Simulation summary

Bi2RuScO6 in R3; WC (remark: doubtful: it includes the strain energy of another functional's geometry); energy of formation -1.67 eV/atom
indium monotelluride, 2D slab; HSE06@PBE; calculated smallest direct gap 1.952 eV
ordered Ge0.875Si0.125 in #146, +2.25% shear strain between [0001] and [1-100]; PET-MAD-S 1.6 (machine-learned potential); energy relative to the unstrained cell 1.543 meV/atom; shear stress 1.060 GPa
1T-PtSSe; PBE+D3(BJ); elastic constant C33 52.91 GPa; elastic constant C44 49.48 GPa
NiZn3Fe8O16 in Pmm2; r2SCAN; net moment 0.07 μB/atom
Sc2Ti2O7 in C2/m, +1.5% uniaxial strain along [100]; PBEsol; static permittivity 16.0
L11 CoPt, no spin; PBE; density of states within about 0.4 eV of the Fermi level 2.120 states/eV per atom
Co4PtSi10 in #12; LDA (remark: doubtful: it includes the strain energy of another functional's geometry); energy of formation -0.57 eV/atom
Ge9Si2Sn in #8, +3% uniaxial strain along [010]; optB88-vdW; volume 25.0 Å³/atom
RuCoNiAl6 in Imm2; r2SCAN; energy of formation -0.32 eV/atom
Ag7CuNi4Sn4 in #6; MACE-MPA-0 (machine-learned potential); bulk modulus 83 GPa
Zr2S3Se in P3m1; PBE+D3(BJ); density 4.410 g/cm³; mean distance to the nearest neighbour 2.577 Å; lattice constant a 3.661 Å; mean distance from the Zr site to its 6 nearest neighbours 2.589 Å
ordered Cd0.75Hg0.25Se0.5Te0.5 in #156; SevenNet-l3i5+D3(BJ) (machine-learned potential) (remark: without LO-TO splitting); top optical phonon 182 cm-1
Ir3O8Rh in #65, +2% biaxial strain in the (001) plane; LDA; longest distance from O to its first shell of neighbours 1.989 Å; strain normal to the (001) plane -1.361 %
CoMo2Ni in #123; PET-OMat-S (machine-learned potential); energy of formation 0.18 eV/atom
Bi2Sb2SeTe5 in Cm, +3% uniaxial strain along [010]; PBE+D3(BJ) (remark: doubtful: the gap is so narrow that the bands may be crossed or inverted); calculated smallest direct gap 0.079 eV